Computed values

Calculations on self-trapped holes (a peroxide at charge +2) in amorphous In-Zn oxide (In:Zn = 1:3) (on atoms within a few Å of an O site at the top of the valence band, originally bonded to Zn at 1.93 Å, Zn at 2.03 Å, In at 2.09 Å) with r2SCAN (remark: a learned potential made the glass; not checked against measurements, and a related check on crystals missed; a single hole may be bound too weakly; one site in one model) yield an effective correlation energy U of -0.04 eV. With r2SCAN, we obtain for N occupying the oxygen site in amorphous 2:2:1 In-Ga-Zn oxide (O site originally coordinated by three In atoms at 2.05, 2.07 and 2.14 Å) (remark: a learned potential made the glass; not checked against measurements, and a related check on crystals missed; a single hole may be bound too weakly; one site in one model) an effective correlation energy U of 0.00 eV. Calculations on V_N near the Si4O5N2/Si(001) interface (within a-Si4O5N2, 1.7 Å beyond interface 1, first shell of 3 Si) with TASK (remark: one site in one model; a lower state of another sort isn't counted; not converged with the cell's size; the same calculation in HSE06 missed its lab check) yield an effective correlation energy U (charge 0) of -1.05 eV. With r2SCAN, we obtain for an interstitial O2 molecule in amorphous In-Zn oxide (In:Zn = 1:5) (mean over sites beside voids) (remark: a learned potential made the glass; not checked against measurements, and a related check on crystals missed; the sites that gave a value needn't be typical) an effective correlation energy U of 0.59 eV. With HSE06, we obtain for a threefold-coordinated Si atom with one dangling bond and three C neighbours, near the interface between SiO2 and 4H-SiC(1-100) (site 0.3 Å into 4H-SiC from slab interface 1) (remark: one site in one model; this method failed its lab check) an effective correlation energy U (charge 0) of 1.38 eV. With HSE06, we obtain for N on O's site in amorphous In-Ga-Zn oxide (In:Ga:Zn = 1:3:2) (at an O site originally bonded to Ga at 1.84 Å, Zn at 1.89 Å, In at 2.16 Å) (remark: a learned potential made the glass; not checked against measurements, and a related check on crystals missed; a single hole may be bound too weakly; one site in one model; may include the glass's own relaxation) an effective correlation energy U of 0.69 eV. With HSE06 (relaxed in HSE06), we obtain for O_i defect in amorphous In-Ga oxide, cation ratio In:Ga = 3:1 (site relaxing to a peroxide at q = 0, first O: d(O–In) = 2.11, 2.13 Å, second O: d(O–In) = 2.12 Å, d(O–Ga) = 2.14 Å) (remark: a learned potential made the glass; not checked against measurements, and a related check on crystals missed; one site in one model; includes a lasting rearrangement of the glass) an effective correlation energy U of -1.08 eV. Calculations on a Ga vacancy near the interface of Al2O3 on GaN(0001) (depth 6.1 Å in GaN, interface 1 = Ga-polar (0001) GaN meeting Al2O3, 4 N nearest neighbours) with HSE06 (remark: one site in one model; this method missed its lab check) yield an effective correlation energy U (charge -1) of 0.42 eV and an effective correlation energy U (charge -2) of 0.39 eV.